Q: What does GGA-PBEsol give for ordered Mg0.5Zn1.5GeO4 (R-3m)?
A: The electron effective mass is 0.25 m0.

Q: What does PBEsol+D3(BJ) give for AlGa3Ge4Se4 (Pm)?
A: The electron effective mass is 0.07 m0.

Task: estimate the r²SCAN result for half-Heusler TiIrAs (remark: doubtful).
Answer: electron effective mass 0.24 m0

Q: What does rVV10 give for a sheet of ScSiSe3 (R-3) (1 layer)?
A: The electron effective mass is 0.65 m0.

Task: estimate the MVS result for ScSb3Se4Te2 (Pm).
Answer: electron effective mass 0.45 m0

Q: What does r2SCAN+rVV10 give for molybdenum ditelluride (P-6m2)?
A: The electron effective mass is 0.55 m0.

Q: What does WC give for ordered Cd0.5Hg0.5BeTe2 (I-42m)?
A: The electron effective mass is 0.27 m0.

Task: estimate the DFT-LDA result for TeAsCl (P63mc).
Answer: electron effective mass 0.20 m0

Task: estimate the DFT-LDA result for KGeF2I (P21/m) (remark: doubtful).
Answer: electron effective mass 0.34 m0

Task: estimate the r²SCAN result for CdZn2SeTe2 (I-4m2).
Answer: electron effective mass 0.10 m0

Task: estimate the EV93 result for NaAg3Al2B2S8 (C2).
Answer: electron effective mass 0.36 m0

Task: estimate the GGA-PBEsol result for CaYCuTe3 (P21/m) (remark: doubtful: the gap is so narrow that the bands may be inverted).
Answer: electron effective mass 0.35 m0

Q: What does r²SCAN give for ordered Hg0.5Zn0.5S0.75Se0.25 (Cm)?
A: The electron effective mass is 0.10 m0.

Task: estimate the HSE06+D3(BJ) result for ZrTeHI (R3m).
Answer: electron effective mass 0.63 m0

Task: estimate the PBEsol+D3(BJ) result for a sheet of tin(IV) sulfide (R-3m) (3 layers).
Answer: electron effective mass 0.38 m0

Q: What does r²SCAN give for ordered Sc0.1Ga0.1Al0.8N (Cm)?
A: The electron effective mass is 0.48 m0.

Task: estimate the GGA-PBEsol result for Cd2AlIn3O8 (R-3m).
Answer: electron effective mass 0.19 m0

Task: estimate the r²SCAN result for BeAg2SnS4 (I-42m).
Answer: electron effective mass 0.19 m0

Task: estimate the r²SCAN result for Zn6TeSe5 (C2).
Answer: electron effective mass 0.10 m0

Q: What does GGA-PBEsol give for RaSrCdSb2 (Cmc21)?
A: The electron effective mass is 0.25 m0.

Q: What does vdW-DF2 give for Zn2GaPN4 (I-4)?
A: The electron effective mass is 0.30 m0.

Q: What does GGA-PBEsol give for In2Se5 (I4/m)?
A: The electron effective mass is 0.18 m0.

Q: What does r²SCAN give for ordered GaP0.8Sb0.2 (Cm)?
A: The electron effective mass is 0.26 m0.

Task: estimate the r²SCAN result for LiNbO3-type magnesium metatitanate (remark: doubtful).
Answer: electron effective mass 1.92 m0